| Crystal | Symmetry | System | Functional | Result |
|---|---|---|---|---|
| triclinic Bi₁₇W₃O₃₃ (bismuth tungsten oxide) | P1 | - | r²SCAN+U | modulus of rigidity 26 GPa; Young's modulus (Y) 65 GPa |
| orthorhombic CdNiRhO₄ (cadmium nickel rhodium oxide) | Imma | - | r²SCAN+U | bulk modulus B 164 GPa |
| orthorhombic BeSi₂O₅ | Aem2 | - | r²SCAN+rVV10 | density 2.65 g/cm3; energy above the convex hull of competing phases 39 meV per atom; energy of cohesion 6.49 eV/atom |
| cubic ordered MnCd₀.₅Zn₀.₅ | Fm3̄m | - | r2SCAN meta-GGA | magnetization M 0.00 μB/atom |
| orthorhombic Na₃CoO₄ (sodium cobalt oxide) | Pmn2₁ | - | r²SCAN+U | density 2.75 g/cm3; energy above the convex hull of competing phases 114 meV per atom |
| elpasolite Rb2NaAlF6 | Fm-3m | - | r2SCAN meta-GGA | ΔH_f -3.46 eV/atom |
| monoclinic MnRh₃Sb₄ (manganese rhodium antimonide) | Pm | - | r²SCAN+rVV10 | cell volume per atom 19.8 Å3/atom |
| orthorhombic ZnCoO₂ (zinc cobalt oxide) | Pna2₁ | - | r²SCAN+U | cell volume per atom 11.9 Å3/atom |
| cubic ordered CsGe₀.₅Si₀.₅ | P23 | - | r2SCAN meta-GGA | density 3.80 g/cm3; energy above the convex hull of competing phases 5 meV per atom; energy of cohesion 2.72 eV/atom |
| AuCrSnTe5 | P2/m | - | r²SCAN+rVV10 | magnetization M 0.00 μB/atom |
| Y7B | Pmmn | - | r2SCAN meta-GGA | ΔH_f -0.10 eV/atom |
| Ni3Fe2CrO7F | Imma | (010) surface | r²SCAN+U | specific surface energy 1.54 J m-2 |